{"compound": "Nb10PtAu", "space_group": "P-1, No. 2", "method": "DFT (r2SCAN)", "volumetric mass density [g/cm³]": 10.32, "mean distance to the closest neighbouring atom [Å]": 2.820, "cell parameter a [Å]": 5.388, "b [Å]": 6.844, "lattice parameter c [Å]": 7.039, "mean interatomic distance between platinum and its 14 nearest neighbouring atoms [Å]": 3.034}
{"compound": "Rb2O4ICl", "space_group": "C2/m, No. 12", "method": "hybrid DFT (HSE06)", "volumetric mass density [g/cm³]": 3.747, "mean distance to the closest neighbouring atom [Å]": 2.022, "cell parameter a [Å]": 17.32, "b [Å]": 6.551, "lattice parameter c [Å]": 6.698, "interaxial angle β in the conventional cell [°]": 112.1}
{"compound": "Sc2Ta5VRu8", "space_group": "I4/mmm", "method": "DFT (r2SCAN)", "volumetric mass density [g/cm³]": 12.38, "mean distance to the closest neighbouring atom [Å]": 2.704, "cell parameter a [Å]": 6.297, "lattice parameter c [Å]": 12.54, "mean interatomic distance between vanadium and its 8 nearest neighbouring atoms [Å]": 2.733, "mean interatomic distance between tantalum and its 8 nearest neighbouring atoms [Å]": 2.718}
{"compound": "Mo2W6Cr", "space_group": "Immm, No. 71", "method": "DFT (r2SCAN)", "volumetric mass density [g/cm³]": 16.15, "mean distance to the closest neighbouring atom [Å]": 2.691, "cell parameter a [Å]": 3.140, "b [Å]": 9.393, "lattice parameter c [Å]": 9.393, "mean interatomic distance between molybdenum and its 8 nearest neighbouring atoms [Å]": 2.718}
{"compound": "InAlGa2P3As", "space_group": "Pm, No. 6", "method": "hybrid DFT (HSE06)", "volumetric mass density [g/cm³]": 4.194, "mean distance to the closest neighbouring atom [Å]": 2.394, "cell parameter a [Å]": 6.534, "b [Å]": 3.963, "lattice parameter c [Å]": 6.866, "interaxial angle β in the conventional cell [°]": 90.02}
{"compound": "BaSr2V3O9", "space_group": "P-3m1", "method": "DFT (r2SCAN)", "remark": "doubtful: the cells may be in different spin or electronic states, so their differences needn't come from the stated change", "volumetric mass density [g/cm³]": 5.861, "mean distance to the closest neighbouring atom [Å]": 2.084}
{"compound": "W2Co2NiRh", "space_group": "C2, No. 5", "method": "DFT (r2SCAN)", "volumetric mass density [g/cm³]": 14.16, "mean distance to the closest neighbouring atom [Å]": 2.572, "cell parameter a [Å]": 4.483, "b [Å]": 7.923, "lattice parameter c [Å]": 4.478, "interaxial angle β in the conventional cell [°]": 107.4}
{"compound": "SnTa2S6", "space_group": "P-1, No. 2", "method": "r2SCAN+D3(BJ)", "volumetric mass density [g/cm³]": 6.061, "mean distance to the closest neighbouring atom [Å]": 2.498, "mean interatomic distance between tin and its 4 nearest neighbouring atoms [Å]": 2.711}
{"compound": "Ag3AuSn4Sb4", "space_group": "Pc, No. 7", "method": "DFT (PBEsol)", "volumetric mass density [g/cm³]": 8.391, "mean distance to the closest neighbouring atom [Å]": 2.794, "cell parameter a [Å]": 7.191, "b [Å]": 7.446, "lattice parameter c [Å]": 10.96, "interaxial angle β in the conventional cell [°]": 91.19}
{"compound": "Co12Ni3Pd", "space_group": "P-6m2, No. 187", "method": "DFT (PBEsol)", "volumetric mass density [g/cm³]": 9.621, "mean distance to the closest neighbouring atom [Å]": 2.434, "cell parameter a [Å]": 4.958, "lattice parameter c [Å]": 8.024, "mean interatomic distance between nickel and its 12 nearest neighbouring atoms [Å]": 2.486, "mean interatomic distance between palladium and its 12 nearest neighbouring atoms [Å]": 2.502}
{"compound": "Nb5MoC6", "space_group": "P-62m, No. 189", "method": "DFT (r2SCAN)", "volumetric mass density [g/cm³]": 7.695, "mean distance to the closest neighbouring atom [Å]": 2.243, "cell parameter a [Å]": 5.251, "lattice parameter c [Å]": 5.715, "mean interatomic distance between molybdenum and its 6 nearest neighbouring atoms [Å]": 2.225, "mean interatomic distance between niobium and its 6 nearest neighbouring atoms [Å]": 2.267}
{"compound": "Lu4HfN4", "space_group": "I4/m", "method": "DFT (r2SCAN)", "volumetric mass density [g/cm³]": 11.90, "mean distance to the closest neighbouring atom [Å]": 2.253, "cell parameter a [Å]": 7.398, "lattice parameter c [Å]": 4.762, "mean interatomic distance between lutetium and its 5 nearest neighbouring atoms [Å]": 2.363}
{"compound": "Ba3Cu6SiGe2", "space_group": "C2/m, No. 12", "method": "DFT (r2SCAN)", "volumetric mass density [g/cm³]": 6.147, "mean distance to the closest neighbouring atom [Å]": 2.620, "cell parameter a [Å]": 7.310, "b [Å]": 12.65, "lattice parameter c [Å]": 6.150, "interaxial angle β in the conventional cell [°]": 113.4}
{"compound": "SrPtSbAs", "space_group": "Amm2, No. 38", "method": "DFT (r2SCAN)", "volumetric mass density [g/cm³]": 8.110, "mean distance to the closest neighbouring atom [Å]": 2.758, "cell parameter a [Å]": 4.917, "b [Å]": 4.576, "lattice parameter c [Å]": 17.45, "mean interatomic distance between arsenic and its 3 nearest neighbouring atoms [Å]": 2.650}
{"compound": "lithium metathioborate", "space_group": "I-42d, No. 122", "method": "hybrid DFT (HSE06)", "volumetric mass density [g/cm³]": 2.324, "mean distance to the closest neighbouring atom [Å]": 2.051, "cell parameter a [Å]": 5.336, "lattice parameter c [Å]": 8.216, "mean interatomic distance between sulfur and its 2 nearest neighbouring atoms [Å]": 1.932}
{"compound": "Ta2NbW2Mo", "space_group": "I4mm", "method": "DFT (r2SCAN)", "volumetric mass density [g/cm³]": 15.15, "mean distance to the closest neighbouring atom [Å]": 2.789, "cell parameter a [Å]": 4.558, "lattice parameter c [Å]": 19.38, "mean interatomic distance between tantalum and its 8 nearest neighbouring atoms [Å]": 2.793, "mean interatomic distance between niobium and its 8 nearest neighbouring atoms [Å]": 2.793}